| Crystal | Space group | Case | Functional | Remark | Result |
|---|---|---|---|---|---|
| BiF3 | No. 62 | holes in the valence band | HSE06 with spin–orbit coupling | - | Seebeck coefficient at 600 K and a carrier concentration of 1e+18 cm⁻³ 793 uV/K; Seebeck coefficient at 600 K and a carrier concentration of 1e+19 cm⁻³ 595 uV/K; Seebeck coefficient at 600 K and a carrier concentration of 1e+20 cm⁻³ 397 uV/K; Seebeck coefficient at 600 K and a carrier concentration of 1e+21 cm⁻³ 199 uV/K |
| YAuPb | No. 216 | free carriers (electrons) | HSE06 with spin–orbit coupling | - | Seebeck coefficient at 600 K and a carrier concentration of 1e+18 cm⁻³ -40 uV/K; Seebeck coefficient at 600 K and a carrier concentration of 1e+19 cm⁻³ -45 uV/K; Seebeck coefficient at 600 K and a carrier concentration of 1e+20 cm⁻³ -82 uV/K; Seebeck coefficient at 600 K and a carrier concentration of 1e+21 cm⁻³ -69 uV/K |
| Pd(NO3)2 | No. 14 | holes in the valence band | HSE06 with spin–orbit coupling | - | Seebeck coefficient at 600 K and a carrier concentration of 1e+18 cm⁻³ 785 uV/K; Seebeck coefficient at 600 K and a carrier concentration of 1e+19 cm⁻³ 587 uV/K; Seebeck coefficient at 600 K and a carrier concentration of 1e+20 cm⁻³ 388 uV/K; Seebeck coefficient at 600 K and a carrier concentration of 1e+21 cm⁻³ 188 uV/K |
| Ti2O(PO4)2 | P-1 | electrons | r²SCAN with spin–orbit coupling | The electrons are so heavy that they may hop rather than move in bands, which the calculation assumes | Seebeck coefficient at 600 K and a carrier concentration of 1e+18 cm⁻³ -862 uV/K; Seebeck coefficient at 600 K and a carrier concentration of 1e+19 cm⁻³ -664 uV/K; Seebeck coefficient at 600 K and a carrier concentration of 1e+20 cm⁻³ -466 uV/K; Seebeck coefficient at 600 K and a carrier concentration of 1e+21 cm⁻³ -271 uV/K |
| ZnGaAlTe4 | No. 82 | holes in the valence band | HSE06 with spin–orbit coupling | - | Seebeck coefficient at 600 K and a carrier concentration of 1e+18 cm⁻³ 576 uV/K; Seebeck coefficient at 600 K and a carrier concentration of 1e+19 cm⁻³ 379 uV/K; Seebeck coefficient at 600 K and a carrier concentration of 1e+20 cm⁻³ 193 uV/K; Seebeck coefficient at 600 K and a carrier concentration of 1e+21 cm⁻³ 68 uV/K |
| K5AuP2 | P63/mmc | electrons | r²SCAN with spin–orbit coupling | The undoped crystal's own electrons and holes change the coefficient by 10 μV/K or more up to 10¹⁸ per cm³ at 900 K, and the second set's often at heavier doping and lower temperature too. Those values hang on the gap, and on giving electrons and holes the same relaxation time. r2SCAN usually makes a gap too narrow. HSE06 gives these bands a gap of 1.23 eV | Seebeck coefficient at 600 K and a carrier concentration of 1e+18 cm⁻³ -450 uV/K; Seebeck coefficient at 600 K and a carrier concentration of 1e+19 cm⁻³ -258 uV/K; Seebeck coefficient at 600 K and a carrier concentration of 1e+20 cm⁻³ -105 uV/K |
| hilgardite-1A (Ca2B5O9Cl·H2O) | P1 | holes | r²SCAN with spin–orbit coupling | - | Seebeck coefficient at 600 K and a carrier concentration of 1e+18 cm⁻³ 777 uV/K; Seebeck coefficient at 600 K and a carrier concentration of 1e+19 cm⁻³ 578 uV/K; Seebeck coefficient at 600 K and a carrier concentration of 1e+20 cm⁻³ 379 uV/K; Seebeck coefficient at 600 K and a carrier concentration of 1e+21 cm⁻³ 177 uV/K |
| GaTaO4 | No. 109 | free carriers (electrons) | HSE06 with spin–orbit coupling | - | Seebeck coefficient at 600 K and a carrier concentration of 1e+18 cm⁻³ -588 uV/K; Seebeck coefficient at 600 K and a carrier concentration of 1e+19 cm⁻³ -391 uV/K; Seebeck coefficient at 600 K and a carrier concentration of 1e+20 cm⁻³ -201 uV/K; Seebeck coefficient at 600 K and a carrier concentration of 1e+21 cm⁻³ -64 uV/K |
| zircon-type ScAsO4 | - | free carriers (electrons) | HSE06 with spin–orbit coupling | - | Seebeck coefficient at 600 K and a carrier concentration of 1e+18 cm⁻³ -510 uV/K; Seebeck coefficient at 600 K and a carrier concentration of 1e+19 cm⁻³ -315 uV/K; Seebeck coefficient at 600 K and a carrier concentration of 1e+20 cm⁻³ -144 uV/K; Seebeck coefficient at 600 K and a carrier concentration of 1e+21 cm⁻³ -75 uV/K |
| tetragonal HfO2 | - | free carriers (electrons) | HSE06 with spin–orbit coupling | - | Seebeck coefficient at 600 K and a carrier concentration of 1e+18 cm⁻³ -621 uV/K; Seebeck coefficient at 600 K and a carrier concentration of 1e+19 cm⁻³ -424 uV/K; Seebeck coefficient at 600 K and a carrier concentration of 1e+20 cm⁻³ -237 uV/K; Seebeck coefficient at 600 K and a carrier concentration of 1e+21 cm⁻³ -100 uV/K |
| SrIn2O4 | No. 62 | holes in the valence band | r²SCAN with spin–orbit coupling | - | Seebeck coefficient at 600 K and a carrier concentration of 1e+18 cm⁻³ 849 uV/K; Seebeck coefficient at 600 K and a carrier concentration of 1e+19 cm⁻³ 651 uV/K; Seebeck coefficient at 600 K and a carrier concentration of 1e+20 cm⁻³ 453 uV/K; Seebeck coefficient at 600 K and a carrier concentration of 1e+21 cm⁻³ 254 uV/K |
| ZnAs2 | No. 14 | holes in the valence band | r²SCAN with spin–orbit coupling | The undoped crystal's own electrons and holes change the coefficient by 10 μV/K or more up to 10¹⁸ per cm³ at 600 K and up to 10¹⁹ at 900 K, and the second set's often at heavier doping and lower temperature too. Those values hang on the gap, and on giving electrons and holes the same relaxation time. r2SCAN usually makes a gap too narrow. HSE06 gives these bands a gap of 0.91 eV | Seebeck coefficient at 600 K and a carrier concentration of 1e+18 cm⁻³ 504 uV/K; Seebeck coefficient at 600 K and a carrier concentration of 1e+19 cm⁻³ 354 uV/K; Seebeck coefficient at 600 K and a carrier concentration of 1e+20 cm⁻³ 169 uV/K; Seebeck coefficient at 600 K and a carrier concentration of 1e+21 cm⁻³ 49 uV/K |
| Tl2PbCr2O8 | R-3m | holes | HSE06 with spin–orbit coupling | - | Seebeck coefficient at 600 K and a carrier concentration of 1e+18 cm⁻³ 775 uV/K; Seebeck coefficient at 600 K and a carrier concentration of 1e+19 cm⁻³ 577 uV/K; Seebeck coefficient at 600 K and a carrier concentration of 1e+20 cm⁻³ 379 uV/K; Seebeck coefficient at 600 K and a carrier concentration of 1e+21 cm⁻³ 182 uV/K |
| AgCu2SbS4 | No. 121 | holes in the valence band | r²SCAN with spin–orbit coupling | The undoped crystal's own electrons and holes change the coefficient by 10 μV/K or more up to 10¹⁹ per cm³ at 300 K, up to 10²⁰ at 600 K and up to 10²⁰ at 900 K, and the second set's often at heavier doping and lower temperature too. Those values, of which some even have their sign reversed, hang on the gap, and on giving electrons and holes the same relaxation time. r2SCAN usually makes a gap too narrow. HSE06 gives these bands a gap of 0.72 eV | Seebeck coefficient at 600 K and a carrier concentration of 1e+18 cm⁻³ -32 uV/K; Seebeck coefficient at 600 K and a carrier concentration of 1e+19 cm⁻³ 45 uV/K; Seebeck coefficient at 600 K and a carrier concentration of 1e+20 cm⁻³ 238 uV/K; Seebeck coefficient at 600 K and a carrier concentration of 1e+21 cm⁻³ 123 uV/K |
| Ba2Mg2P3 | No. 12 | holes in the valence band | r²SCAN with spin–orbit coupling | The undoped crystal's own electrons and holes change the coefficient by 10 μV/K or more up to 10¹⁸ per cm³ at 600 K and up to 10¹⁹ at 900 K, and the second set's often at heavier doping and lower temperature too. Those values, of which some even have their sign reversed, hang on the gap, and on giving electrons and holes the same relaxation time. r2SCAN usually makes a gap too narrow. HSE06 gives these bands a gap of 0.94 eV | Seebeck coefficient at 600 K and a carrier concentration of 1e+18 cm⁻³ 370 uV/K; Seebeck coefficient at 600 K and a carrier concentration of 1e+19 cm⁻³ 402 uV/K; Seebeck coefficient at 600 K and a carrier concentration of 1e+20 cm⁻³ 210 uV/K; Seebeck coefficient at 600 K and a carrier concentration of 1e+21 cm⁻³ 26 uV/K |
| Ba6TeSe3S2 | No. 12 | holes in the valence band | HSE06 with spin–orbit coupling | - | Seebeck coefficient at 600 K and a carrier concentration of 1e+18 cm⁻³ 552 uV/K; Seebeck coefficient at 600 K and a carrier concentration of 1e+19 cm⁻³ 354 uV/K; Seebeck coefficient at 600 K and a carrier concentration of 1e+20 cm⁻³ 169 uV/K; Seebeck coefficient at 600 K and a carrier concentration of 1e+21 cm⁻³ 61 uV/K |
| Li3SbO4 | P2/c | holes | r²SCAN with spin–orbit coupling | - | Seebeck coefficient at 600 K and a carrier concentration of 1e+18 cm⁻³ 836 uV/K; Seebeck coefficient at 600 K and a carrier concentration of 1e+19 cm⁻³ 638 uV/K; Seebeck coefficient at 600 K and a carrier concentration of 1e+20 cm⁻³ 440 uV/K; Seebeck coefficient at 600 K and a carrier concentration of 1e+21 cm⁻³ 244 uV/K |
| In2Ti2O7 | C2/m | holes | r²SCAN with spin–orbit coupling | - | Seebeck coefficient at 600 K and a carrier concentration of 1e+18 cm⁻³ 827 uV/K; Seebeck coefficient at 600 K and a carrier concentration of 1e+19 cm⁻³ 629 uV/K; Seebeck coefficient at 600 K and a carrier concentration of 1e+20 cm⁻³ 430 uV/K; Seebeck coefficient at 600 K and a carrier concentration of 1e+21 cm⁻³ 233 uV/K |
| AgCO2 | No. 14 | free carriers (electrons) | r²SCAN with spin–orbit coupling | - | Seebeck coefficient at 600 K and a carrier concentration of 1e+18 cm⁻³ -809 uV/K; Seebeck coefficient at 600 K and a carrier concentration of 1e+19 cm⁻³ -611 uV/K; Seebeck coefficient at 600 K and a carrier concentration of 1e+20 cm⁻³ -413 uV/K; Seebeck coefficient at 600 K and a carrier concentration of 1e+21 cm⁻³ -222 uV/K |
| CaCuAsO4 | No. 74 | holes in the valence band | HSE06 with spin–orbit coupling | - | Seebeck coefficient at 600 K and a carrier concentration of 1e+18 cm⁻³ 666 uV/K; Seebeck coefficient at 600 K and a carrier concentration of 1e+19 cm⁻³ 468 uV/K; Seebeck coefficient at 600 K and a carrier concentration of 1e+20 cm⁻³ 275 uV/K; Seebeck coefficient at 600 K and a carrier concentration of 1e+21 cm⁻³ 112 uV/K |
| CsS3 | No. 2 | free carriers (electrons) | r²SCAN with spin–orbit coupling | - | Seebeck coefficient at 600 K and a carrier concentration of 1e+18 cm⁻³ -675 uV/K; Seebeck coefficient at 600 K and a carrier concentration of 1e+19 cm⁻³ -477 uV/K; Seebeck coefficient at 600 K and a carrier concentration of 1e+20 cm⁻³ -280 uV/K; Seebeck coefficient at 600 K and a carrier concentration of 1e+21 cm⁻³ -106 uV/K |
| ordered Rb0.5Li0.5NH2 | No. 62 | free carriers (electrons) | r²SCAN with spin–orbit coupling | - | Seebeck coefficient at 600 K and a carrier concentration of 1e+18 cm⁻³ -492 uV/K; Seebeck coefficient at 600 K and a carrier concentration of 1e+19 cm⁻³ -296 uV/K; Seebeck coefficient at 600 K and a carrier concentration of 1e+20 cm⁻³ -125 uV/K |
| K2LiBO3 | No. 5 | free carriers (electrons) | r²SCAN with spin–orbit coupling | - | Seebeck coefficient at 600 K and a carrier concentration of 1e+18 cm⁻³ -504 uV/K; Seebeck coefficient at 600 K and a carrier concentration of 1e+19 cm⁻³ -309 uV/K; Seebeck coefficient at 600 K and a carrier concentration of 1e+20 cm⁻³ -132 uV/K |
| BaBi2Se4 | No. 63 | free carriers (electrons) | r²SCAN with spin–orbit coupling | The undoped crystal's own electrons and holes change the coefficient by 10 μV/K or more up to 10¹⁸ per cm³ at 600 K and up to 10¹⁹ at 900 K, and the second set's often at heavier doping and lower temperature too. Those values hang on the gap, and on giving electrons and holes the same relaxation time. r2SCAN usually makes a gap too narrow. HSE06 gives these bands a gap of 0.38 eV | Seebeck coefficient at 600 K and a carrier concentration of 1e+18 cm⁻³ -176 uV/K; Seebeck coefficient at 600 K and a carrier concentration of 1e+19 cm⁻³ -178 uV/K; Seebeck coefficient at 600 K and a carrier concentration of 1e+20 cm⁻³ -79 uV/K |
| HfSi2O6 | No. 15 | free carriers (electrons) | HSE06 with spin–orbit coupling | The electrons are so heavy that they may hop rather than move in bands, which the calculation assumes | Seebeck coefficient at 600 K and a carrier concentration of 1e+18 cm⁻³ -806 uV/K; Seebeck coefficient at 600 K and a carrier concentration of 1e+19 cm⁻³ -608 uV/K; Seebeck coefficient at 600 K and a carrier concentration of 1e+20 cm⁻³ -409 uV/K; Seebeck coefficient at 600 K and a carrier concentration of 1e+21 cm⁻³ -211 uV/K |
| La2SnO5 | Pnma | electrons | HSE06 with spin–orbit coupling | - | Seebeck coefficient at 600 K and a carrier concentration of 1e+18 cm⁻³ -482 uV/K; Seebeck coefficient at 600 K and a carrier concentration of 1e+19 cm⁻³ -287 uV/K; Seebeck coefficient at 600 K and a carrier concentration of 1e+20 cm⁻³ -115 uV/K |
| cubic double perovskite Ba2BiSbO6 | - | free carriers (electrons) | r²SCAN with spin–orbit coupling | - | Seebeck coefficient at 600 K and a carrier concentration of 1e+18 cm⁻³ -580 uV/K; Seebeck coefficient at 600 K and a carrier concentration of 1e+19 cm⁻³ -383 uV/K; Seebeck coefficient at 600 K and a carrier concentration of 1e+20 cm⁻³ -197 uV/K; Seebeck coefficient at 600 K and a carrier concentration of 1e+21 cm⁻³ -69 uV/K |
| CaMgP2Se6 | R3 | holes | r²SCAN with spin–orbit coupling | - | Seebeck coefficient at 600 K and a carrier concentration of 1e+18 cm⁻³ 732 uV/K; Seebeck coefficient at 600 K and a carrier concentration of 1e+19 cm⁻³ 533 uV/K; Seebeck coefficient at 600 K and a carrier concentration of 1e+20 cm⁻³ 336 uV/K; Seebeck coefficient at 600 K and a carrier concentration of 1e+21 cm⁻³ 147 uV/K |
| La2SiO4(CN2) | P21/c | holes | r²SCAN with spin–orbit coupling | - | Seebeck coefficient at 600 K and a carrier concentration of 1e+18 cm⁻³ 759 uV/K; Seebeck coefficient at 600 K and a carrier concentration of 1e+19 cm⁻³ 561 uV/K; Seebeck coefficient at 600 K and a carrier concentration of 1e+20 cm⁻³ 363 uV/K; Seebeck coefficient at 600 K and a carrier concentration of 1e+21 cm⁻³ 172 uV/K |
| Cs2Ni3Se4 | No. 69 | free carriers (electrons) | HSE06 with spin–orbit coupling | - | Seebeck coefficient at 600 K and a carrier concentration of 1e+18 cm⁻³ -715 uV/K; Seebeck coefficient at 600 K and a carrier concentration of 1e+19 cm⁻³ -517 uV/K; Seebeck coefficient at 600 K and a carrier concentration of 1e+20 cm⁻³ -321 uV/K; Seebeck coefficient at 600 K and a carrier concentration of 1e+21 cm⁻³ -136 uV/K |
| Pb2OF2 | No. 137 | free carriers (electrons) | HSE06 with spin–orbit coupling | - | Seebeck coefficient at 600 K and a carrier concentration of 1e+18 cm⁻³ -515 uV/K; Seebeck coefficient at 600 K and a carrier concentration of 1e+19 cm⁻³ -319 uV/K; Seebeck coefficient at 600 K and a carrier concentration of 1e+20 cm⁻³ -142 uV/K; Seebeck coefficient at 600 K and a carrier concentration of 1e+21 cm⁻³ -39 uV/K |
| Ba3Ir2H12 | No. 164 | holes in the valence band | HSE06 with spin–orbit coupling | The holes are so heavy that they may hop rather than move in bands, which the calculation assumes | Seebeck coefficient at 600 K and a carrier concentration of 1e+18 cm⁻³ 837 uV/K; Seebeck coefficient at 600 K and a carrier concentration of 1e+19 cm⁻³ 638 uV/K; Seebeck coefficient at 600 K and a carrier concentration of 1e+20 cm⁻³ 440 uV/K; Seebeck coefficient at 600 K and a carrier concentration of 1e+21 cm⁻³ 239 uV/K |